At the RPBE-D3//r2SCAN+rVV10 level, Si(OEt)4 adsorbed on amorphous SiO2 with 4.1 Si-CH3 per nm² (coverage 0.69 per nm², intact) (remark: not checked against measurements; one small patch, and a learned potential made the glass) shows an E_ads (negative for stable adsorption) of -0.81 eV.
According to r2SCAN+rVV10, SiHCl3 adsorbed on bare Si(100), with buckled dimers (p(2×2)) (coverage 0.85 per nm², intact) (remark: this method missed its lab check; at best metastable, as a reacted form is lower in r2SCAN+rVV10) has an E_ads (negative for stable adsorption) of -0.42 eV.
At the rev-vdW-DF2//r2SCAN+rVV10 level, acetylacetone (enol) adsorbed on hydroxylated α-Al2O3(0001), with 15.3 bridging OH per nm² (coverage 0.73 per nm², intact) (remark: not checked against measurements) shows an E_ads (negative for stable adsorption) of -0.74 eV.
According to ωB97M-V//r2SCAN+rVV10, SF6 adsorbate on a fluorinated m-HfO2(-111) slab, 18.3 F atoms/nm² (coverage 0.76 per nm², intact) (remark: not checked against measurements; the surface is metastable, as it has a lower form) has an E_ads (negative for stable adsorption) of -0.34 eV.